DFT results

We ran r2SCAN meta-GGA on Ta at the Σ13 (431)[-111] symmetric tilt grain boundary in fcc Cu (substituting for Cu 3.1 Å from the boundary plane, one solute atom per 0.98 nm²) (remark: this method missed its lab check) and found that its energy of the segregated solute minus that of the solute on a substitutional site in bulk Cu is -0.38 eV.